HSE06+D3(BJ)//r2SCAN+rVV10 run on 2-atom Mo cluster on α-cristobalite SiO2(101) with 4.9 F per 100 Å², unreacted with the surface (remark: the same calculation in r2SCAN+rVV10 missed its lab check) finished: energy of the heaped or upright form less the flat-lying form = 0.13 eV
PBE0-D3(BJ)/SMD//B3LYP-D4 run on wet-etch step in which H3PO4 in water breaks the Si-O bond of the SiO2 cluster model Si(OH)2F-OSiH3, microsolvated by 3 extra waters, 1 mol/L etchant, associative route, not the most favorable path found (remark: this method missed its lab check) finished: effective activation Gibbs energy at 25 °C (maximum rise above the lowest preceding minimum, reactants included) = 65.7 kJ mol⁻¹
a collision-limit estimate on CCSD(T)//PBE0-D3(BJ) run on gas-phase reaction GeMe4 → GeMe3 + Me (remark: not checked against measurements) finished: log10 of the upper-bound first-order rate constant (s⁻¹) in the high-pressure limit at 200 °C = -18.4, log10 of the upper-bound first-order rate constant (s⁻¹) in the high-pressure limit at 300 °C = -11.9, log10 of the upper-bound first-order rate constant (s⁻¹) in the high-pressure limit at 400 °C = -7.4
r2SCAN+rVV10 run on clean (0001) surface of ruthenium, surface Ru atom (bonded to 9 Ru, and to O of the adsorbate; 0.1 Å above the adsorbate-free surface's top heavy atom) beside intact adsorbed acetic acid, areal coverage of 0.99 per square nanometer finished: Ru-Ru bond length (min) = 2.61 angstrom, longest Ru–Ru bond length = 2.73 angstrom, Ru(surface)-O(adsorbate) bond distance = 2.15 angstrom
binary-encounter-Bethe (BEB) theory on Hartree-Fock orbitals with an ωB97M-V threshold run on gaseous CoEt(CO)3, name: tricarbonyl(ethyl)cobalt (remark: not checked against measurements; its ionization threshold is unsure; Hartree-Fock's electronic state may differ from DFT's) finished: total electron-impact ionization cross section at 50 eV = 13.5 Å², total electron-impact ionization cross section at 70 eV = 15.2 Å², total electron-impact ionization cross section at 100 eV = 15.7 Å², total electron-impact ionization cross section at 200 eV = 13.8 Å², total electron-impact ionization cross section at 500 eV = 8.85 Å², total electron-impact ionization cross section at 1000 eV = 5.58 Å²
r2SCAN run on In-Zn-O in the amorphous phase (In:Zn at. ratio 1:1), O atom (bonded to 3 In and 1 Zn; 3.54 Å from the defect) at interstitial H (charge +1; as a hydroxyl; nearest metals In at 2.5 Å, In at 2.6 Å, In at 2.9 Å, In at 3.2 Å and Zn at 3.2 Å) (remark: such values missed their lab check; a learned potential made the glass; includes a lasting rearrangement of the glass; the sign means little, as η is near 1) finished: C_Q(¹⁷O) = -1.81 MHz, electric-field-gradient (EFG) asymmetry η = 0.92
LAK on r2SCAN geometries run on a-InGaZnO4 (cooling rate 3 K/ps), Zn atom (bonded to 4 O; 2.92 Å from the defect) at interstitial H (charge -1; as a hydroxyl; nearest metals Ga at 2.4 Å, Zn at 2.5 Å, Zn at 2.9 Å, Zn at 2.9 Å and Ga at 3.1 Å) (remark: such values missed their lab check; a learned potential made the glass; metals trap two of the electrons, and in HSE06 such forms are almost never as stable as charge +1) finished: zinc-67 quadrupolar coupling C_Q = -10.6 MHz
rev-vdW-DF2 run on CH3NH2(a) → CH3(a) + NH2(a) on the Si-terminated (111) surface of TiSi2 with the C54 structure (remark: not checked against measurements) finished: reaction energy for separately adsorbed reactants and products = -0.67 eV
PBEsol on HSE06 geometries run on m-HfO2(001) on a-SiO2, O vacancy (charge 0; 1.5 Å into the monoclinic HfO2 from the interface; nearest its centre are Hf at 2.0 Å, Hf at 2.1 Å and Hf at 2.3 Å) in a stack (remark: atoms' shifts narrowly missed their lab check; one small model of the interface) finished: change in initial-state Hf 4f binding energy caused by the defect at one atom 2.0 Å from its centre = 0.14 eV, change in initial-state Hf 4f binding energy caused by the defect at one atom 2.1 Å from its centre = -0.04 eV, change in initial-state Hf 4f binding energy caused by the defect at one atom 2.3 Å from its centre = -0.26 eV, change in initial-state O 1s binding energy caused by the defect at one atom 2.5 Å from its centre = 0.16 eV, change in initial-state O 1s binding energy caused by the defect at one atom 2.6 Å from its centre = 0.06 eV, change in initial-state O 1s binding energy caused by the defect at one atom 2.7 Å from its centre = 0.11 eV
r2SCAN+rVV10 run on Ce-doped t-ZrO2 (P42/nmc, 6.25% Ce on cation sites), polar-phase (001) in-plane lattice, ε_∥ = -3%, this phase in its lowest-energy epitaxial orientation, single quasirandom Zr30Ce2O64 supercell (remark: this method missed its lab check) finished: ε_r^S (static, mean) = 38.6, static dielectric constant ε_33 along the film normal (fixed strain, 4-fold axis along the normal) = 18.9, lowest principal static κ at fixed strain = 18.9, intermediate principal value of the clamped static dielectric tensor = 43.3, ε_max^S (static, largest principal value) = 53.6
HSE06 run on diamond cubic silicon (Fd-3m, #227), substitutional cadmium impurity, charge +1, spin 3/2, about Td symmetry, nucleus: Si with 3 Si at 2.33 Å and 1 Cd at 2.58 Å, 2.58 Å from the atom with the most spin, mean of 4 alike (remark: the isotropic part lacks core polarization) finished: ²⁹Si isotropic hf coupling (A_xx + A_yy + A_zz)/3 = -17.7 MHz, axial component b of the ²⁹Si hyperfine tensor (A∥ = a + 2b) = -12.2 MHz
PBE0-D3(BJ) run on gas-phase reaction ZnCl(NiPr2) → ZnCl + NiPr2 finished: Zn-N bond distance to the departing ligand in the reactant complex = 1.802 angstrom, summed Wiberg-Mayer bond order to the departing ligand = 0.55, inverse compliance constant of the breaking bond = 350 N/m, Σq_Bader over the atoms of the leaving ligand, reactant state = -0.48 e, vertical bond dissociation energy, electronic energy only = 297 kJ mol⁻¹
harmonic transition-state theory on rev-vdW-DF2 run on reaction of adsorbed EtCp with adsorbed O to form cyclo[C(CHCH3)CHCHCHCH]* and OH* on the Rh(111) surface (remark: this method missed its lab check on barriers; the barrier may be too low, as DFT didn't follow the whole path) finished: log10(k_f/s⁻¹) at 200 °C, per site at unit coverages = 2.7, log10(k_f/s⁻¹) at 300 °C, per site at unit coverages = 4.5, log10(k_f/s⁻¹) at 400 °C, per site at unit coverages = 5.8, log10 of the reverse rate constant in s⁻¹ at 300 °C, per site at unit coverages = 2.8
ωB97M-V//ωB97X-D3(BJ) run on dissociative electron attachment to gas-phase TiH2 yielding H⁻ and TiH (remark: not checked against measurements) finished: thermochemical onset at 0 K = 1.99 eV
scalar-relativistic r2SCAN run on isolated neutral Se–Pd diatomic system, lowest-energy electronic solution found (remark: the basis may hold a barely bound electron too tightly) finished: energy separation of the two lowest-lying electronic configurations found at an internuclear distance of 0.35 Å = 0.83 eV
rev-vdW-DF2//r2SCAN+rVV10 run on bare Mo(110), reaction WCl4* → WCl3* + Cl* (further dissociation; following WCl5 → WCl4* + Cl*; the grafted W is bonded to four Mo of the surface), 1.12 nm² cell (remark: not checked against measurements; other bonds change too) finished: Δ_rE = -0.43 eV